Computed values

amorphous InGaZnO₄ quenched at 270 K/ps, Ga atom (bonded to 4 O and 1 H; to 5 O without the defect; 1.72 Å from the defect) at an O vacancy holding one H (charge -1; as H on metal; the missing O was bonded to 1 In, 1 Ga and 1 Zn; nearest metals Zn at 1.5 Å, Ga at 2.0 Å, In at 2.8 Å, In at 3.2 Å and Ga at 3.3 Å); HSE06 on r2SCAN geometries (remark: such values missed their lab check; a learned potential made the glass; it may ionize in a larger cell; metals trap two of the electrons, and in HSE06 such forms are almost never as stable as charge +1); quadrupole coupling C_Q of ⁷¹Ga 9.8 MHz